Calculated properties

When La6ZnSi2 (P-62m) is calculated with r2SCAN, the ΔE_f is -0.5 eV per atom.
We ran r2SCAN on tetragonal Mn2B and found that its ΔE_f is -0.3 eV per atom. Experiment gives it a formation enthalpy of -91.6 kJ/mol (tetragonal, 298 K).
When Ga3ZnMg3 (C2/m) is calculated with PBEsol, the ΔE_f is -0.1 eV per atom.
We ran r2SCAN on marcasite-type NiSe2 and found that its ΔE_f is -0.3 eV per atom. Experimentally, NiSe2 (Pa-3) has a formation enthalpy of -115.5 kJ/mol, or -0.399 eV/atom (298.15 K, direct reaction calorimetry).
We ran r2SCAN on tetragonal Mn2Sb and found that its ΔE_f is -0.2 eV per atom. Measurements on it find a formation enthalpy of -7.8 kcal/mol, or -0.113 eV/atom (298 K).
When VTaGeC (P-3m1) is calculated with r2SCAN, the ΔE_f is -0.5 eV per atom.
When Tb4GaS3 (Pm-3m) is calculated with r2SCAN, the ΔE_f is -1.9 eV per atom.
When AuCdCuSiTe4 (I-4) is calculated with HSE06+D3, the ΔE_f is -0.2 eV per atom.
We ran r2SCAN on Cu17Ca2 (R-3m) and found that its ΔE_f is -0.1 eV per atom.
We ran r2SCAN on PtTi2 (Fd-3m) and found that its ΔE_f is -0.8 eV per atom.
When Ge7Si25 (P1) is calculated with r2SCAN, the ΔE_f is 0.0 eV per atom.
We ran HSE06 on Cu2BaSiS4 (I222) and found that its ΔE_f is -1.1 eV per atom.
When wolframite-type MoNiO4 is calculated with r2SCAN+U, the ΔE_f is -1.7 eV per atom. In experiments on MoNiO4 (C2/m), the formation enthalpy is -251.3 kcal/mol (298 K).
We ran r2SCAN on LuSeO3F (P-1) and found that its ΔE_f is -2.5 eV per atom.
We ran r2SCAN on ZrW3N4 (Pm-3m) and found that its ΔE_f is -0.3 eV per atom.
We ran r2SCAN on Zn2TiGe (P4/mmm) and found that its ΔE_f is -0.3 eV per atom.